{"formula": "InGaZnO4 in the amorphous state", "case": "O atom (bonded to 1 In, 1 Ga and 1 Zn; 3.53 Å from the defect) at an O vacancy (charge 0; the missing O was bonded to 1 In, 2 Ga and 1 Zn; nearest metals In at 1.6 Å, Zn at 2.0 Å, Ga at 2.3 Å, Ga at 2.5 Å and Ga at 2.8 Å)", "xc": "LAK on r2SCAN geometries", "remark": "such values missed their lab check; a learned potential made the glass", "quadrupole coupling C_Q of ¹⁷O [MHz]": 5.27}